crystal	case	theory	remark	areal density of contacts between zirconium in the film and ruthenium in the electrode [per nm²]	shortest Zr(film)–Ru(electrode) distance [Å]	average Zr(film)–Ru(electrode) bond length [Å]	areal density of contacts between hafnium in the film and ruthenium in the electrode [per nm²]	shortest Hf(film)–Ru(electrode) distance [Å]	average Hf(film)–Ru(electrode) bond length [Å]
RuAl/Hf0.5Zr0.5O2/RuAl capacitor (polar Pca2_1 (001) film, (110) electrodes, short-circuited)	8 cation planes thick, ordered alloy, CsCl-type RuAl strained to fit the film, abrupt single-domain model, polarization counted from cubic fluorite, at the interface that the polarization points toward	r²SCAN+rVV10	not checked against measurements; the film reconstructed here	7.6	2.48	3.02	7.6	2.58	3.10